- rhombohedral MgCu4P2 (space group R-3m), uniaxially strained by -2% along [11-20]: SevenNet-0 (machine-learned potential) energy difference ΔE with respect to the unstrained lattice -0.131 meV atom⁻¹, uniaxial stress σ (positive in tension) 0.486 GPa
- triclinic C7H6ClNO4S (space group P-1), uniaxially strained by -1.5% along [001]: PET-OMat-S+D3(BJ) (machine-learned potential) energy difference ΔE with respect to the unstrained lattice 0.027 meV atom⁻¹, uniaxial stress σ (positive in tension) -0.174 GPa
- monoclinic LiLa2RuO6 (space group P2_1/c), biaxially strained by -2.4% in the (001) plane: SevenNet-l3i5 (machine-learned potential) energy difference ΔE with respect to the unstrained lattice 6.773 meV atom⁻¹, average in-plane stress (tensile positive) -3.605 GPa
- TiPdAu6 (space group C2/m), +1% uniaxial strain along [100]: EAM (force field) energy difference ΔE with respect to the unstrained lattice 0.315 meV atom⁻¹, uniaxial stress σ (positive in tension) 0.618 GPa
- monoclinic BaSiP2O8 (space group C2/m), biaxially strained by -0.8% in the (001) plane: MACE-MPA-0 (machine-learned potential) energy difference ΔE with respect to the unstrained lattice 1.328 meV atom⁻¹, average in-plane stress (tensile positive) -2.067 GPa
- cubic bismuth pyrostannate, biaxially strained by +2% in the (110) plane: GGA-PBEsol energy difference ΔE with respect to the unstrained lattice 8.708 meV atom⁻¹, average in-plane stress (tensile positive) 5.276 GPa
- As4S3Te3, sheet, +1.5% biaxial strain in its plane: GGA-PBEsol energy difference ΔE with respect to the unstrained lattice 2.291 meV atom⁻¹, avg. in-plane σ2D (tension > 0) 0.975 N/m
- wolframite-type NiMoO4 (space group P2/c), +1.6% uniaxial strain along [010]: SevenNet-0 (machine-learned potential) energy difference ΔE with respect to the unstrained lattice 0.919 meV atom⁻¹, uniaxial stress σ (positive in tension) 1.693 GPa
- antiperovskite Sr3GeO (space group Pnma), uniaxially strained by +2.4% along [010]: PET-OMat-S+D3(BJ) (machine-learned potential) energy difference ΔE with respect to the unstrained lattice 3.245 meV atom⁻¹, uniaxial stress σ (positive in tension) 1.701 GPa
- Ti4CoNiAl5 (space group Pm), -2% biaxial strain in the (010) plane: HSE (remark: doubtful) energy difference ΔE with respect to the unstrained lattice 9.019 meV atom⁻¹
- Sc6BC (space group P2/m), +0.8% biaxial strain in the (001) plane: PET-MAD-S 1.6 (machine-learned potential) energy difference ΔE with respect to the unstrained lattice 1.229 meV atom⁻¹, average in-plane stress (tensile positive) 1.184 GPa
- δ′-NbN (space group P63/mmc), +3% uniaxial strain along [11-20]: PET-OMat-S (machine-learned potential) energy difference ΔE with respect to the unstrained lattice 12.28 meV atom⁻¹, uniaxial stress σ (positive in tension) 11.75 GPa
- B2NSb, freestanding sheet, ε_biax = +0.75% in plane: LAK energy difference ΔE with respect to the unstrained lattice 1.158 meV atom⁻¹, avg. in-plane σ2D (tension > 0) 0.794 N/m
- trigonal Ni2CuIn2 (space group P-3m1), under biaxial strain of +3% in the (0001) plane, other dimensions fixed: MACE-MPA-0 (machine-learned potential) energy difference ΔE with respect to the unstrained lattice 17.94 meV atom⁻¹, average in-plane stress (tensile positive) 5.407 GPa
- rhombohedral ordered Sn0.4Si0.2Ge0.4 (space group R3m), biaxially strained by -2.4% in the (0001) plane: GFN1-xTB (tight binding) energy difference ΔE with respect to the unstrained lattice 8.614 meV atom⁻¹, average in-plane stress (tensile positive) -2.089 GPa
- cubic Fe3Ge (space group Pm-3m), uniaxially strained by -1% along [001]: r²SCAN (remark: doubtful) energy difference ΔE with respect to the unstrained lattice 0.168 meV atom⁻¹, uniaxial stress σ (positive in tension) -1.126 GPa
- trigonal ordered Sb2S1.5SeTe0.5 (space group P3m1), uniaxially strained by +1.5% along [1-100]: MACE-MPA-0+D3(BJ) (machine-learned potential) energy difference ΔE with respect to the unstrained lattice 0.689 meV atom⁻¹, uniaxial stress σ (positive in tension) 0.554 GPa
- trigonal Rh5Co (space group P-3m1), biaxially strained by +0.5% in the (0001) plane: MACE-MPA-0 (machine-learned potential) energy difference ΔE with respect to the unstrained lattice 1.206 meV atom⁻¹, average in-plane stress (tensile positive) 2.763 GPa
- Ti3NiS6 (space group R-3), +0.8% biaxial strain in the (0001) plane: GFN1-xTB (tight binding) (remark: doubtful: it relaxed to a cell whose proportions differ from the given one's by over 8%) energy difference ΔE with respect to the unstrained lattice 1.053 meV atom⁻¹, average in-plane stress (tensile positive) 0.772 GPa
- monoclinic Co3RuAg6Cu6 (space group Pm), uniaxial [100] strain of +1%, laterally clamped: r²SCAN (remark: doubtful) energy difference ΔE with respect to the unstrained lattice 0.943 meV atom⁻¹, uniaxial stress σ (positive in tension) 2.195 GPa
- orthorhombic RuIrO4 (space group Pmn2_1), biaxially strained by +2.4% in the (001) plane: MS1 energy difference ΔE with respect to the unstrained lattice 12.52 meV atom⁻¹, average in-plane stress (tensile positive) 8.258 GPa
- tetragonal Rb2TiWN4 (space group I-4), under biaxial strain of +2% in the (001) plane, other dimensions fixed: PET-OMat-S (machine-learned potential) energy difference ΔE with respect to the unstrained lattice 5.355 meV atom⁻¹, average in-plane stress (tensile positive) 2.103 GPa
- Ru6Ag6CuNi3 (space group Fmm2), +4.5% shear strain between [001] and [100]: PET-OMat-S (machine-learned potential) energy difference ΔE with respect to the unstrained lattice 3.800 meV atom⁻¹, shear stress 1.855 GPa
- tetragonal Sr2AgAuBi2 (space group P-4m2), uniaxially strained by -1% along [100]: PET-OMat-S (machine-learned potential) energy difference ΔE with respect to the unstrained lattice 0.409 meV atom⁻¹, uniaxial stress σ (positive in tension) -0.472 GPa